Simulation summary

Task: estimate the r²SCAN+rVV10 result for a single Hf adatom at an A step (with a square microfacet) of Cu(111) (remark: this method missed its lab check on metal adatoms; one such structure, met by chance).
Answer: E_ads relative to the isolated atom, incorporated or surface-restructured configuration -6.116 eV

Q: What does r²SCAN+rVV10 give for a single N adatom on monolayer 1T-HfS2 (remark: not checked against measurements; may depend on the cell and k-mesh; one such structure, met by chance)?
A: The E_ads relative to the isolated atom, incorporated or surface-restructured configuration is -2.945 eV.

Task: estimate the r²SCAN+rVV10 result for a single Ir atom adsorbed at the B step edge (triangular microfacet) of Au(111) (remark: this method missed its lab check on metal adatoms; probably depends on the cell's size; functionals disagree on its spin; one such structure, met by chance).
Answer: E_ads relative to the isolated atom, incorporated or surface-restructured configuration -5.432 eV